Calculated properties

α-cristobalite SiO2(101) with 2.4 OSiMe3 and 2.4 OH per nm², reaction O-H* + WF6 → O-WF5* + HF (first ligand exchange), 1.63 nm² cell
functional: transition-state theory on rev-vdW-DF2//r²SCAN+rVV10
remark: r2SCAN+rVV10 missed its lab check on barriers
log10 of the barrier-crossing rate in s⁻¹ per vacant site from the gas phase at 100 °C and 1 Torr: -10.2
log10 of the barrier-crossing rate in s⁻¹ per vacant site from the gas phase at 200 °C and 1 Torr: -8.0
log10 of the barrier-crossing rate in s⁻¹ per vacant site from the gas phase at 300 °C and 1 Torr: -6.5
log10 of the barrier-crossing rate in s⁻¹ per vacant site from the gas phase at 400 °C and 1 Torr: -5.4
log10(kf/s⁻¹) at 100 °C starting from the adsorbed pre-reaction complex: -1.3
log10(kf/s⁻¹) at 200 °C starting from the adsorbed pre-reaction complex: 1.4

(111) surface of germanium with one H atop every top-layer Ge atom, etch step (*Ge)3Ge(OCH3) + HCl(g) → (*Ge)2GeCl(OCH3) + *GeH (HCl breaking the Ge-Ge back bond), surface unit cell of 1.25 nm²
functional: transition-state theory on RPBE//r²SCAN+rVV10
remark: r2SCAN+rVV10 missed its lab check on barriers
log10 r (r in s⁻¹ per free site) from the gas phase at 1 Torr, 25 °C: -29.7
log10 r (r in s⁻¹ per free site) from the gas phase at 1 Torr, 250 °C: -15.6
log10 r (r in s⁻¹ per free site) from the gas phase at 1 Torr, 600 °C: -8.0

Si(100)-(2×1), with one H on each dimer atom, etch step H2O2(g) → H2O (near the surface, with no covalent bond to it) + O (on the site's neighbour Si and a further Si), with the surface's Si-Si and As-Si parted (the first reaction of H2O2 near the Si-Si back bond of (*Si)2(*SiH)SiH; doped with As; As in place of a subsurface Si, two bonds from the site), 1.18 nm² cell
functional: transition-state theory on HSE06-D3(BJ)//r²SCAN+rVV10
remark: r2SCAN+rVV10 missed its lab check on barriers; a state is metallic, and so sensitive to the k-mesh; another bond may react more easily; for very heavy doping, and the dopant's effect is uncertain by about 0.1 eV; its electronic state is in doubt
log₁₀ of the barrier-crossing rate (s⁻¹ per free site) from the gas phase at 25 °C and 1 Torr: 0.9
log₁₀ of the barrier-crossing rate (s⁻¹ per free site) from the gas phase at 250 °C and 1 Torr: 2.2
log₁₀ of the barrier-crossing rate (s⁻¹ per free site) from the gas phase at 600 °C and 1 Torr: 3.1
log₁₀[k(25 °C)/s⁻¹] for reaction from the adsorbed complex: 6.8
log₁₀[k(250 °C)/s⁻¹] for reaction from the adsorbed complex: 9.8
log₁₀[k(600 °C)/s⁻¹] for reaction from the adsorbed complex: 11.5